{"compound": "ZrTi3S8", "space_group": "P1, triclinic", "method": "GFN1-xTB (tight binding)", "atomic volume [Å³/atom]": 18.0}
{"compound": "MoAuSe4", "space_group": "P2/m, monoclinic", "method": "HSE06", "atomic volume [Å³/atom]": 23.3}
{"compound": "ZrIrAgIn", "space_group": "F-43m, cubic", "method": "r²SCAN", "atomic volume [Å³/atom]": 18.2}
{"compound": "sodium dititanate", "space_group": "C2/m, monoclinic", "method": "PBEsol", "atomic volume [Å³/atom]": 13.5}